| Formula | Space group | System | Theory | Remark | Surface formation energy [J m⁻²] |
|---|---|---|---|---|---|
| CuInPI | No. 160 | (11-20) surface, 6.2 Å thick | MACE-MPA-0 (machine-learned potential) | - | 0.3 |
| SrCdSi₃ | No. 107 | (100) surface, 4.6 Å thick | revPBE+D3(BJ) | doubtful: it includes the strain energy of another functional's geometry | 0.9 |
| Mg₂Ge₃O₈ | No. 12 | (100) surface, 9.7 Å thick | PBEsol | - | 0.9 |
| tetragonal rutile vanadium(IV) oxide | - | (100) surface, 9.1 Å thick | PBE | doubtful: it includes the strain energy of another functional's geometry | 0.6 |
| Li₄Ag₂InBi | No. 160 | (11-20) surface, 11.6 Å thick | PBEsol | - | 0.7 |
| magnesium germanium nitride (MgGeN₂) | No. 160 | (11-20) surface, 8.0 Å thick | PBEsol | - | 1.3 |
| B1 magnesium selenide | - | (001) surface, 16.3 Å thick | PBEsol | - | 0.4 |
| sodium lanthanum oxide (NaLaO₂) | No. 166 | (11-20) surface, 5.4 Å thick | PET-OMat-S (machine-learned potential) | - | 1.1 |
| CuPt-ordered InAlP₂ | - | (11-20) surface, 8.0 Å thick | PET-OMAD-S (machine-learned potential) | - | 0.8 |
| Al₄P₃As | No. 8 | (010) surface, 5.9 Å thick | PET-OMat-S (machine-learned potential) | - | 0.9 |
| GaAlSb₂ | No. 160 | (11-20) surface, 8.8 Å thick | r2SCAN | doubtful: it includes the strain energy of another functional's geometry | 0.6 |
| wurtzite boron monophosphide | No. 186 | (10-10) surface, 5.5 Å thick | PBE | - | 1.4 |